Computed values

| Crystal | Symmetry | Method | Formation energy [eV/atom] |
|---|---|---|---|
| triclinic CTeO₅ | P1̄ | r2SCAN+rVV10 | -1.03 |